Sb_Mg in RbKMgCl4 in I4mm (1/5 substitution) was studied in DD-RSH-CAM, where its computed E_LUMO − E_HOMO equals 4.027 eV, its M_tot per cell equals 1 μB and its highest spin magnetic moment among all atomic sites equals 0.412 μB.